DFT results

r2SCAN+rVV10 run on hydrogenated amorphous silicon (a-Si:H) containing 10% hydrogen (H12Si108 supercell), reaction Si-H + H2S → Si-SH + H2 of one molecule with one Si-H bond, at one 1.5 Å bond picked for a low product, with the attacked Si bonded to 1 H and 3 Si, and the leaving H to 1 Si, with the molecule beside it, before it reacts (remark: a learned potential made the glass; other bonds change too) finished: Si···H separation of the attacked centre and the leaving atom = 1.51 Å, Si–S distance (attacked atom to the molecule's S) = 4.18 Å, distance between the S of the molecule and the transferred H = 1.36 Å, r(H···H) between the transferring and leaving atoms = 2.09 Å